SiGeN2O [Cm], 2 + 2 superlattice by DFT-r2SCAN => hole effective mass (harmonic mean over directions) 2.646 m0
KLaHfSnO6 [P4/mmm], 2 + 2 superlattice by DFT-PBEsol (remark: doubtful) => hole effective mass (harmonic mean over directions) 1.742 m0
ordered In₀.₅Ga₀.₅P₀.₅As₀.₅ [Pmm2], 1/1 superlattice by DFT-r2SCAN => hole effective mass (harmonic mean over directions) 0.131 m0, Hill-averaged shear modulus GH 39.64 GPa, Young's modulus E in the Hill approximation 100.1 GPa, Voigt-Reuss-Hill Poisson ratio ν_VRH 0.262, calculated Vickers hardness (empirical relation) 5.986 GPa, polycrystalline longitudinal elastic wave velocity vl 4.965 km/s
cubic RbMgF₃ by DFT (LDA) (remark: doubtful) => hole effective mass (harmonic mean over directions) 2.560 m0